Relaxed structures from a DFT study of BeTe (F-43m); in shear on (111) along [11-2]

They can include metastable forms, forms that only their symmetry keeps from distorting, and reference structures, such as a clean host or a free molecule. Many lattices were held, and may come from another functional.

The crystal (BeTe), relaxed in r2SCAN with its shear strain held at 1.4% and its other strains free:
{"group": "Cm", "cell": {"a": 6.905, "b": 4.01, "c": 4.029, "beta": 125.53}, "sites": [["Be", "2a", 0.4997, 0.5, 0.9995], ["Te", "2a", 0.2503, 0.5, 0.2505]]}

The crystal (BeTe), relaxed in r2SCAN with its shear strain held at 3.5% and its other strains free:
{"group": "Cm", "cell": {"a": 6.862, "b": 4.02, "c": 4.066, "beta": 125.96}, "sites": [["Be", "2a", 0.4993, 0.5, 0.9988], ["Te", "2a", 0.2507, 0.5, 0.2512]]}

The crystal (BeTe), relaxed in r2SCAN with its shear strain held at 7% and its other strains free:
{"group": "Cm", "cell": {"a": 6.799, "b": 4.036, "c": 4.131, "beta": 126.78}, "sites": [["Be", "2a", 0.4986, 0.5, 0.9979], ["Te", "2a", 0.2514, 0.5, 0.2521]]}

The crystal (BeTe), relaxed in r2SCAN with its shear strain held at 10.5% and its other strains free:
{"group": "Cm", "cell": {"a": 6.744, "b": 4.055, "c": 4.196, "beta": 127.72}, "sites": [["Be", "2a", 0.4979, 0.5, 0.9971], ["Te", "2a", 0.2521, 0.5, 0.2529]]}

The crystal (BeTe), relaxed in r2SCAN with its shear strain held at 14% and its other strains free:
{"group": "Cm", "cell": {"a": 6.699, "b": 4.071, "c": 4.262, "beta": 128.73}, "sites": [["Be", "2a", 0.497, 0.5, 0.9963], ["Te", "2a", 0.253, 0.5, 0.2537]]}

The crystal (BeTe), relaxed in r2SCAN with its shear strain held at 17.5% and its other strains free:
{"group": "Cm", "cell": {"a": 6.661, "b": 4.09, "c": 4.329, "beta": 129.81}, "sites": [["Be", "2a", 0.4961, 0.5, 0.9956], ["Te", "2a", 0.2539, 0.5, 0.2544]]}

The crystal (BeTe), relaxed in r2SCAN with its shear strain held at 21% and its other strains free:
{"group": "Cm", "cell": {"a": 6.628, "b": 4.107, "c": 4.396, "beta": 130.91}, "sites": [["Be", "2a", 0.4952, 0.5, 0.9948], ["Te", "2a", 0.2548, 0.5, 0.2552]]}

The crystal (BeTe), relaxed in r2SCAN with its shear strain held at 24.5% and its other strains free:
{"group": "Cm", "cell": {"a": 6.601, "b": 4.124, "c": 4.463, "beta": 132.05}, "sites": [["Be", "2a", 0.4941, 0.5, 0.9939], ["Te", "2a", 0.2559, 0.5, 0.2561]]}

The crystal (BeTe), relaxed in r2SCAN with its shear strain held at 28% and its other strains free:
{"group": "Cm", "cell": {"a": 6.581, "b": 4.14, "c": 4.531, "beta": 133.2}, "sites": [["Be", "2a", 0.493, 0.5, 0.9929], ["Te", "2a", 0.257, 0.5, 0.2571]]}

The crystal (BeTe), relaxed in r2SCAN with its shear strain held at 31.5% and its other strains free:
{"group": "Cm", "cell": {"a": 6.567, "b": 4.154, "c": 4.601, "beta": 134.35}, "sites": [["Be", "2a", 0.4917, 0.5, 0.9917], ["Te", "2a", 0.2583, 0.5, 0.2583]]}

The crystal (BeTe), relaxed in r2SCAN with its shear strain held at 35% and its other strains free:
{"group": "Cm", "cell": {"a": 6.548, "b": 4.165, "c": 4.597, "beta": 134.49}, "sites": [["Be", "2a", 0.0001, 0, 0.0098], ["Te", "2a", 0.4999, 0, 0.7402]]}

The crystal (BeTe), relaxed in r2SCAN with its shear strain held at 38.5% and its other strains free:
{"group": "Cm", "cell": {"a": 6.521, "b": 4.172, "c": 4.503, "beta": 133.31}, "sites": [["Be", "2a", 0.5, 0.5, 0.0114], ["Te", "2a", 0, 0.5, 0.7386]]}

The crystal (BeTe), relaxed in r2SCAN with its shear strain held at 42% and its other strains free:
{"group": "Cm", "cell": {"a": 6.501, "b": 4.173, "c": 4.415, "beta": 132.11}, "sites": [["Be", "2a", 0.4995, 0.5, 0.0129], ["Te", "2a", 0.0005, 0.5, 0.7371]]}

The crystal (BeTe), relaxed in r2SCAN with its shear strain held at 45.5% and its other strains free:
{"group": "Cm", "cell": {"a": 6.483, "b": 4.164, "c": 4.343, "beta": 130.75}, "sites": [["Be", "2a", 0.4951, 0.5, 0.0105], ["Te", "2a", 0.0049, 0.5, 0.7395]]}

The crystal (BeTe), relaxed in PBEsol with its shear strain held at 1.4% and its other strains free:
{"group": "Cm", "cell": {"a": 6.843, "b": 3.975, "c": 3.993, "beta": 125.53}, "sites": [["Be", "2a", 0.4997, 0.5, 0.9994], ["Te", "2a", 0.2503, 0.5, 0.2506]]}

The crystal (BeTe), relaxed in PBEsol with its shear strain held at 3.5% and its other strains free:
{"group": "Cm", "cell": {"a": 6.8, "b": 3.985, "c": 4.03, "beta": 125.96}, "sites": [["Be", "2a", 0.4992, 0.5, 0.9987], ["Te", "2a", 0.2508, 0.5, 0.2513]]}

The crystal (BeTe), relaxed in PBEsol with its shear strain held at 7% and its other strains free:
{"group": "Cm", "cell": {"a": 6.737, "b": 4.001, "c": 4.093, "beta": 126.79}, "sites": [["Be", "2a", 0.4984, 0.5, 0.9975], ["Te", "2a", 0.2516, 0.5, 0.2525]]}

The crystal (BeTe), relaxed in PBEsol with its shear strain held at 10.5% and its other strains free:
{"group": "Cm", "cell": {"a": 6.683, "b": 4.02, "c": 4.157, "beta": 127.74}, "sites": [["Be", "2a", 0.4976, 0.5, 0.9966], ["Te", "2a", 0.2524, 0.5, 0.2534]]}

The crystal (BeTe), relaxed in PBEsol with its shear strain held at 14% and its other strains free:
{"group": "Cm", "cell": {"a": 6.635, "b": 4.037, "c": 4.222, "beta": 128.74}, "sites": [["Be", "2a", 0.4966, 0.5, 0.9956], ["Te", "2a", 0.2534, 0.5, 0.2544]]}

The crystal (BeTe), relaxed in PBEsol with its shear strain held at 17.5% and its other strains free:
{"group": "Cm", "cell": {"a": 6.596, "b": 4.056, "c": 4.287, "beta": 129.83}, "sites": [["Be", "2a", 0.4955, 0.5, 0.9948], ["Te", "2a", 0.2545, 0.5, 0.2552]]}

The crystal (BeTe), relaxed in PBEsol with its shear strain held at 21% and its other strains free:
{"group": "Cm", "cell": {"a": 6.561, "b": 4.074, "c": 4.351, "beta": 130.94}, "sites": [["Be", "2a", 0.4944, 0.5, 0.9938], ["Te", "2a", 0.2556, 0.5, 0.2562]]}

The crystal (BeTe), relaxed in PBEsol with its shear strain held at 24.5% and its other strains free:
{"group": "Cm", "cell": {"a": 6.531, "b": 4.092, "c": 4.416, "beta": 132.08}, "sites": [["Be", "2a", 0.4931, 0.5, 0.9927], ["Te", "2a", 0.2569, 0.5, 0.2573]]}

The crystal (BeTe), relaxed in PBEsol with its shear strain held at 28% and its other strains free:
{"group": "Cm", "cell": {"a": 6.506, "b": 4.108, "c": 4.481, "beta": 133.23}, "sites": [["Be", "2a", 0.4917, 0.5, 0.9915], ["Te", "2a", 0.2583, 0.5, 0.2585]]}

The crystal (BeTe), relaxed in PBEsol with its shear strain held at 31.5% and its other strains free:
{"group": "Cm", "cell": {"a": 6.487, "b": 4.122, "c": 4.547, "beta": 134.4}, "sites": [["Be", "2a", 0.4901, 0.5, 0.99], ["Te", "2a", 0.2599, 0.5, 0.26]]}

The crystal (BeTe), relaxed in PBEsol with its shear strain held at 35% and its other strains free:
{"group": "Cm", "cell": {"a": 6.462, "b": 4.132, "c": 4.533, "beta": 134.44}, "sites": [["Be", "2a", 0.0001, 0, 0.0119], ["Te", "2a", 0.4999, 0, 0.7381]]}

The crystal (BeTe), relaxed in PBEsol with its shear strain held at 38.5% and its other strains free:
{"group": "Cm", "cell": {"a": 6.428, "b": 4.138, "c": 4.433, "beta": 133.26}, "sites": [["Be", "2a", 0.0001, 0, 0.0144], ["Te", "2a", 0.4999, 0, 0.7356]]}

The crystal (BeTe), relaxed in PBEsol with its shear strain held at 42% and its other strains free:
{"group": "Cm", "cell": {"a": 6.399, "b": 4.139, "c": 4.336, "beta": 132.06}, "sites": [["Be", "2a", 0.0002, 0, 0.0174], ["Te", "2a", 0.4998, 0, 0.7326]]}

The crystal (BeTe), relaxed in PBEsol with its shear strain held at 45.5% and its other strains free:
{"group": "Cm", "cell": {"a": 6.374, "b": 4.135, "c": 4.242, "beta": 130.85}, "sites": [["Be", "2a", 0.0002, 0, 0.021], ["Te", "2a", 0.4998, 0, 0.729]]}

The crystal (BeTe), relaxed in PBEsol with its shear strain held at 56% and its other strains free:
{"group": "Cm", "cell": {"a": 6.344, "b": 4.076, "c": 3.994, "beta": 127.21}, "sites": [["Be", "2a", 0.4989, 0.5, 0.0357], ["Te", "2a", 0.0011, 0.5, 0.7143]]}

The crystal (BeTe), relaxed in PBEsol with its shear strain held at 52.5% and its other strains free:
{"group": "Cm", "cell": {"a": 6.349, "b": 4.101, "c": 4.073, "beta": 128.43}, "sites": [["Be", "2a", 0.4999, 0.5, 0.0306], ["Te", "2a", 0.0001, 0.5, 0.7194]]}

The crystal (BeTe), relaxed in PBEsol with its shear strain held at 49% and its other strains free:
{"group": "Cm", "cell": {"a": 6.357, "b": 4.122, "c": 4.154, "beta": 129.65}, "sites": [["Be", "2a", 0.0002, 0, 0.0256], ["Te", "2a", 0.4998, 0, 0.7244]]}

The crystal (BeTe), relaxed in RPBE with the lattice free:
{"group": "F-43m", "cell": {"a": 5.72}, "sites": [["Be", "4a", 0, 0, 0], ["Te", "4d", 0.25, 0.25, 0.75]]}

The crystal (BeTe), relaxed in RPBE with its shear strain held at 1.4% and its other strains free:
{"group": "Cm", "cell": {"a": 6.974, "b": 4.05, "c": 4.07, "beta": 125.52}, "sites": [["Be", "2a", 0.4997, 0.5, 0.9995], ["Te", "2a", 0.2503, 0.5, 0.2505]]}

The crystal (BeTe), relaxed in RPBE with its shear strain held at 3.5% and its other strains free:
{"group": "Cm", "cell": {"a": 6.931, "b": 4.059, "c": 4.108, "beta": 125.95}, "sites": [["Be", "2a", 0.4994, 0.5, 0.9989], ["Te", "2a", 0.2506, 0.5, 0.2511]]}

The crystal (BeTe), relaxed in RPBE with its shear strain held at 7% and its other strains free:
{"group": "Cm", "cell": {"a": 6.867, "b": 4.075, "c": 4.173, "beta": 126.76}, "sites": [["Be", "2a", 0.4986, 0.5, 0.9979], ["Te", "2a", 0.2514, 0.5, 0.2521]]}

The crystal (BeTe), relaxed in RPBE with its shear strain held at 10.5% and its other strains free:
{"group": "Cm", "cell": {"a": 6.812, "b": 4.092, "c": 4.239, "beta": 127.69}, "sites": [["Be", "2a", 0.4979, 0.5, 0.9972], ["Te", "2a", 0.2521, 0.5, 0.2528]]}

The crystal (BeTe), relaxed in RPBE with its shear strain held at 14% and its other strains free:
{"group": "Cm", "cell": {"a": 6.766, "b": 4.108, "c": 4.306, "beta": 128.69}, "sites": [["Be", "2a", 0.4971, 0.5, 0.9964], ["Te", "2a", 0.2529, 0.5, 0.2536]]}

The crystal (BeTe), relaxed in RPBE with its shear strain held at 17.5% and its other strains free:
{"group": "Cm", "cell": {"a": 6.728, "b": 4.126, "c": 4.374, "beta": 129.77}, "sites": [["Be", "2a", 0.4962, 0.5, 0.9957], ["Te", "2a", 0.2538, 0.5, 0.2543]]}

The crystal (BeTe), relaxed in RPBE with its shear strain held at 21% and its other strains free:
{"group": "Cm", "cell": {"a": 6.695, "b": 4.142, "c": 4.442, "beta": 130.88}, "sites": [["Be", "2a", 0.4952, 0.5, 0.9949], ["Te", "2a", 0.2548, 0.5, 0.2551]]}

The crystal (BeTe), relaxed in RPBE with its shear strain held at 24.5% and its other strains free:
{"group": "Cm", "cell": {"a": 6.669, "b": 4.158, "c": 4.51, "beta": 132.02}, "sites": [["Be", "2a", 0.4942, 0.5, 0.994], ["Te", "2a", 0.2558, 0.5, 0.256]]}

The crystal (BeTe), relaxed in RPBE with its shear strain held at 28% and its other strains free:
{"group": "Cm", "cell": {"a": 6.649, "b": 4.173, "c": 4.579, "beta": 133.17}, "sites": [["Be", "2a", 0.493, 0.5, 0.9929], ["Te", "2a", 0.257, 0.5, 0.2571]]}

The crystal (BeTe), relaxed in RPBE with its shear strain held at 31.5% and its other strains free:
{"group": "Cm", "cell": {"a": 6.635, "b": 4.185, "c": 4.649, "beta": 134.34}, "sites": [["Be", "2a", 0.4916, 0.5, 0.9916], ["Te", "2a", 0.2584, 0.5, 0.2584]]}

The crystal (BeTe), relaxed in RPBE with its shear strain held at 35% and its other strains free:
{"group": "Cm", "cell": {"a": 6.615, "b": 4.194, "c": 4.645, "beta": 134.48}, "sites": [["Be", "2a", 0, 0, 0.01], ["Te", "2a", 0.5, 0, 0.74]]}

The crystal (BeTe), relaxed in RPBE with its shear strain held at 38.5% and its other strains free:
{"group": "Cm", "cell": {"a": 6.585, "b": 4.2, "c": 4.548, "beta": 133.29}, "sites": [["Be", "2a", 0.4999, 0.5, 0.0118], ["Te", "2a", 0.0001, 0.5, 0.7382]]}

The crystal (BeTe), relaxed in RPBE with its shear strain held at 42% and its other strains free:
{"group": "Cm", "cell": {"a": 6.56, "b": 4.201, "c": 4.455, "beta": 132.08}, "sites": [["Be", "2a", 0.4996, 0.5, 0.0136], ["Te", "2a", 0.0004, 0.5, 0.7364]]}

The crystal (BeTe), relaxed in RPBE with its shear strain held at 46.37% and its other strains free:
{"group": "Cm", "cell": {"a": 6.533, "b": 4.189, "c": 4.357, "beta": 130.4}, "sites": [["Be", "2a", 0.4951, 0.5, 0.0124], ["Te", "2a", 0.0049, 0.5, 0.7376]]}

The crystal (BeTe), relaxed in RPBE with its shear strain held at 44.18% and its other strains free:
{"group": "Cm", "cell": {"a": 6.544, "b": 4.196, "c": 4.403, "beta": 131.27}, "sites": [["Be", "2a", 0.4979, 0.5, 0.0138], ["Te", "2a", 0.0021, 0.5, 0.7362]]}

The crystal (BeTe), relaxed in RPBE with its shear strain held at 45.5% and its other strains free:
{"group": "Cm", "cell": {"a": 6.535, "b": 4.194, "c": 4.373, "beta": 130.75}, "sites": [["Be", "2a", 0.4965, 0.5, 0.0131], ["Te", "2a", 0.0035, 0.5, 0.7369]]}
